1. ordered CsHg₀.₅Zn₀.₅F₃ [Fm3̄m]: DD-r²SCANH with spin-orbit coupling theoretical band gap 6.03 eV
2. OsCaB [P6₃/mmc]: r2SCAN meta-GGA density 8.00 g/cm³, energy above competing phases 116 meV/atom, cohesive energy 5.64 eV/atom, states at Fermi level 0.32 per eV per atom
3. Co₂Fe₂CaB₄ [P4̄]: r2SCAN meta-GGA density 5.63 g/cm³, energy above competing phases 67 meV/atom, cohesive energy 5.36 eV/atom, states at Fermi level 0.47 per eV per atom
4. GeAs [P3m1]: r²SCAN+D4 exfoliation energy 20.0 meV/Å²
5. Sn₃Pt₂IrU₃ [P6̄2m]: DFT (PBE) largest atomic moment 2.25 μB, magnetisation 0.47 T, size of the spin polarisation at Fermi level 87 %, lead of parallel spins over the best other order 38 meV per magnetic atom
6. Co₂Rb₃O₅ [Cm]: r²SCAN+U density 3.41 g/cm³, energy above competing phases 51 meV/atom
7. Rh₃V [Pm3̄m]: r2SCAN meta-GGA bulk modulus 280 GPa
8. Na₆Si₂O₇ [P1̄]: HSE06 hybrid DFT theoretical band gap 5.31 eV